{"formula": "ZrNbSe2Te2", "sg": "P2/m, monoclinic", "case": "neutral vacant selenium site, 24-atom simulation cell, with respect to the elemental phases", "xc": "SevenNet-0 (machine-learned potential)", "remark": "doubtful: it includes the strain energy of another functional's geometry", "E_form [eV]": 2.0}
{"formula": "In3Al5PAs7", "sg": "R3m, rhombohedral", "case": "neutral vacant aluminum site (site 5 of 5), 48-atom simulation cell, with respect to the elemental phases", "xc": "DFT (PBEsol)", "remark": "doubtful: it relaxed to a cell whose proportions differ from the given one's by over 8%", "E_form [eV]": 4.0}
{"formula": "Pb4SnSe4Te", "sg": "Cm, monoclinic", "case": "neutral vacant lead site (site 4 of 4), 30-atom simulation cell, with respect to the elemental phases", "xc": "r2SCAN meta-GGA", "E_form [eV]": 1.8}
{"formula": "Ta3Ru4Cu", "sg": "Pmmm, orthorhombic", "case": "neutral vacant ruthenium site (next to 2 Cu, 6 Ru and 6 Ta), 32-atom simulation cell, with respect to the elemental phases", "xc": "r2SCAN meta-GGA", "E_form [eV]": 2.3}